First-principles data

Crystal; Space group; Case; Theory; Remark; Result
pristine (010) facet of Pnma NiSi (smallest lattice constant b); -; N atom (bonded to C and W) of intact adsorbed W(NtBu)2(NMe2)2, surface coverage 0.44 nm⁻²; PBEsol ΔSCF on r2SCAN+rVV10 geometries; "not checked against measurements; the thin slab distorts; the surface is metastable, as it has a lower form; partly dissociated, with a bond stretched by over 18%"; core-level N 1s binding-energy shift (relative to N bonded to C and W in gaseous W(NtBu)2(NMe2)2, after adding the adsorbate-free surface's work function) 0.03 eV
amorphous In-Ga oxide (In:Ga = 1:2); -; "O atom (bonded to 1 In and 2 Ga; 1.80 Å from the defect) at interstitial H (charge +1; as a hydroxyl; nearest metals Ga at 2.6 Å, Ga at 2.6 Å, Ga at 2.7 Å, Ga at 3.1 Å and In at 3.3 Å)"; DFT-r2SCAN; "not checked against measurements; a learned potential made the glass; includes a lasting rearrangement of the glass; without the cell's charged background, about 0.2 eV higher per unit of positive charge; with the core hole its sign may differ"; "initial-state oxygen 1s core-electron binding energy minus its mean value in the film without defects 0.23 eV; initial-state O 1s core-level binding energy shift relative to the same atom in the defect-free structure 0.53 eV"
surface of amorphous Al2O3, initially clean, on which O atoms at an areal density of 5.4 nm⁻² have each been replaced with 2 Cl; -; 1.11 nm^2 surface supercell; RPBE//r2SCAN+rVV10; "a rebuilt layer, which a real surface needn't reach; one patch of a glass that a learned potential made"; change in the vacuum level from the unmodified surface, with potentials aligned deep in the slab 1.57 eV
reaction Al(C2H5)* → Al* + C2H5* on Al/Cu-terminated θ-CuAl2(101); -; -; RPBE//rev-vdW-DF2; -; energy barrier for the surface reaction from the adsorbed initial state 0.95 eV
amorphous SiO2 with an amorphous HfO2 overlayer; -; "O atom (bonded to 3 Hf at 2.05 to 2.11 Å; 2.5 Å from the defect's centre; 2.1 Å into the amorphous HfO2 from the interface) at an O vacancy with added H (charge -1; 1.6 Å into the amorphous HfO2 from the interface) in a stack"; PBEsol ΔSCF on HSE06 geometries; "atoms' shifts narrowly missed their lab check; one small model of the interface; includes a wider rearrangement of the stack; atoms move off their sites"; "change in the same atom's O 1s binding energy on introducing the defect -0.50 eV; initial-state contribution to the O 1s core-level shift relative to the same atom without the defect -0.50 eV; final-state (screening) contribution to the O 1s binding energy shift relative to the same atom in the defect-free structure 0.00 eV"
freestanding HfO2 membrane with (101) faces and 6 cation layers, derived from the tetragonal P42/nmc polymorph; -; indexed on a 3.6 × 3.6 × 5.2 Å cell, with 2 H2O taken up on each face, doped with 2 Gd for Hf and 1 O vacancy per 45 Å² cell, dopants in the second cation layer at the face with the lower vacuum level before doping; r2SCAN on r2SCAN+rVV10 geometries; "not checked against measurements; sensitive to the arrangement of H"; doping-induced change in the vacuum-level step (face with the higher undoped vacuum level minus face with the lower) 1.25 eV
β-Ga2O3; C2/m, no. 12; Al–Li complex (Al(Ga)–Li(Ga)), charge +1, spin 3/2, on the Ga site with 4 O at a mean 1.84 Å and the Ga site with 6 O at a mean 2.00 Å, about C1 symmetry, nucleus: Al with 6 O at 1.87 to 2.02 Å, part of the defect, 1.94 Å from the atom with the most spin; DFT-HSE06; the ground state is unsure; "net spin within the atom's Voronoi cell -0.007 electrons; s contribution to the site's PAW-sphere spin magnetisation -0.003 electrons; local p-channel spin population (PAW-sphere projection) -0.005 electrons; d-orbital spin population in the atom's PAW sphere -0.001 electrons"
reaction Sc(Me-amd)Cp2* → Sc(Me-amd)(Cp)* + (Cp)* on Al/Sc-terminated Al3Sc(111) precovered with 3.4 C2H5 per nm²; -; 2.03 nm² cell, Me-amd: N,N'-dimethylacetamidinate; harmonic transition-state theory on optB88-vdW//rev-vdW-DF2; "the same calculation in rev-vdW-DF2 missed its lab check on clean surfaces' barriers; may be too fast, as any rise to the separated fragments isn't counted"; "log10 of the forward rate constant in s⁻¹ at 200 °C -0.4; log10 of the forward rate constant in s⁻¹ at 300 °C 1.7; log10 of the forward rate constant in s⁻¹ at 400 °C 3.2"
W-doped anatase TiO2 (I41/amd) with 6.25% of the Ti sites substituted (1.8×10²¹ cm⁻³); -; neutral dopants on a regular lattice, r2SCAN cell of the dopant-free crystal, SOC off; DFT-r2SCAN; the same calculation in HSE06 missed its lab check; "conductivity effective mass along c (pristine host, rigid-band model, same electron density) 19.5 m₀; optical effective mass perpendicular to the c axis (undoped host, rigid bands, same electron concentration) 1.01 m₀"
vacant Si site near the interface of SiO2 on 4H-SiC(11-20); -; at a depth of 3.8 Å in the 4H-SiC from interface 1, site bound to 4 C; DFT-HSE06; "one site in one model; this method missed its lab check"; "effective correlation energy U_eff at charge state -2 0.48 eV; effective correlation energy U_eff at charge state -3 0.53 eV"
breaking of the Si–H bond in SiH3-H by aqueous NH2O⁻; -; plus 3 explicit H2O, etchant conc. 1 M, proceeding associatively; LC-ωPBE-D3(BJ)/SMD//B3LYP-D4; this method missed its lab check; "Gibbs energy of activation at 25 °C taken as the largest increase from the reactants or any preceding minimum 71.7 kJ/mol; base-10 logarithm of the per-bond Eyring rate in s⁻¹ at 25 °C and an etchant concentration of 1 mol L⁻¹ 0.2"
Ga on As's site near the interface of pseudomorphic In0.5Ga0.5As on InP(001); -; 3.8 Å into the In0.5Ga0.5As from interface 1, at a site bonded to 2 Ga + 2 In; DFT-HSE06; "one site in one model; one charge is only metastable; this method missed its lab check"; "ε(+1/0) − E_VBM, InP 0.42 eV; depth of the (+1/0) level below the InP conduction band minimum 0.90 eV; ε(-1/-2) − E_VBM, In0.5Ga0.5As 0.75 eV; depth of the (-1/-2) level below the In0.5Ga0.5As conduction band minimum -0.24 eV; ε(-1/-2) − E_VBM, InP 1.21 eV; depth of the (-1/-2) level below the InP conduction band minimum 0.11 eV"
gaseous Y(NMe2)2(OH); -; name: bis(dimethylamido)(hydroxo)yttrium; ωB97M-V//ωB97X-D3(BJ); -; "weight of Y-centered 5s orbitals in the relaxed anion's excess-electron orbital 42 %; weight of Y-centered 4d orbitals in the relaxed anion's excess-electron orbital 18 %; proportion of the added electron's orbital lying outside the occupied shells of the free atoms at the optimized anion geometry 35 %; RMS orbital radius of the additional electron in the relaxed negative ion 2.9 Å"
C-type Sc2O3; -; substitutional Ce impurity at the Sc site (Ce(Sc)), Wyckoff 8a site, 6-fold coordinated by O, mean neighbour distance 2.12 Å; DFT-HSE06; "less sure for a partly filled d or f shell; the host's gap may be too narrow; not checked against measurements"; "ε(+/0) − Ev 3.34 eV; Ec − ε(+/0) 2.38 eV"
(Sr, Hf)-codoped w-GaN with Sr on 8.33% and Hf on 8.33% of cation sites; -; stress-free, Ga40Sr4Hf4N48 SQS supercell, one configuration; DFT-r2SCAN; the same calculation in r2SCAN+rVV10 missed its lab check; "high-frequency relative permittivity ε∞ perpendicular to c 5.75; extraordinary component of the high-frequency dielectric tensor, E ∥ c 5.94"
KTaO3; Pm-3m; cubic perovskite structure, in shear on (001) along [110], other stresses relaxed; DFT-PBEsol; past the first instability in r2SCAN; "true (Cauchy) shear stress when sheared by 28% 29.0 GPa; true (Cauchy) shear stress when sheared by 31.5% 32.4 GPa; true (Cauchy) shear stress when sheared by 35% 35.2 GPa; true (Cauchy) shear stress when sheared by 38.5% 37.1 GPa; true (Cauchy) shear stress when sheared by 42% 37.9 GPa; true (Cauchy) shear stress when sheared by 45.5% 37.6 GPa"